{"compound": "wurtzite gallium nitride", "system": "gallium vacancy defect, charge -2, spin 1/2, about Cs symmetry, nucleus: Ga with 4 N at 1.94 to 1.96 Å, 4.74 Å from the atom with the most spin, mean of 2 alike", "method": "hybrid DFT (HSE06)", "remark": "the isotropic part lacks core polarization", "isotropic ⁶⁹Ga hyperfine coupling a [MHz]": 4.29, "axial ⁶⁹Ga hyperfine coupling b (A∥ = a + 2b) [MHz]": 1.88}
{"compound": "β-gallium oxide", "system": "manganese dopant on a gallium site, charge 0, spin 2, on the Ga site with 6 O at a mean 2.00 Å, about C1 symmetry, nucleus: Ga with 4 O at 1.83 to 1.87 Å, 3.28 Å from the atom with the most spin, mean of 2 alike", "method": "hybrid DFT (HSE06)", "remark": "the isotropic part lacks core polarization", "isotropic ⁶⁹Ga hyperfine coupling a [MHz]": 6.57, "axial ⁶⁹Ga hyperfine coupling b (A∥ = a + 2b) [MHz]": 0.71}
{"compound": "IGZO", "space_group": "P2/m", "system": "gallium vacancy defect, Ga and Zn ordered in rows, charge -2, spin 1/2, about Cs symmetry, nucleus: Ga with 5 O at 1.82 to 2.18 Å, 3.92 Å from the atom with the most spin, mean of 2 alike", "method": "hybrid DFT (HSE06)", "remark": "this charge is never the stable one; a lower, rearranged state exists; the state is in doubt; the isotropic part lacks core polarization", "isotropic ⁶⁹Ga hyperfine coupling a [MHz]": -5.30, "axial ⁶⁹Ga hyperfine coupling b (A∥ = a + 2b) [MHz]": 0.73}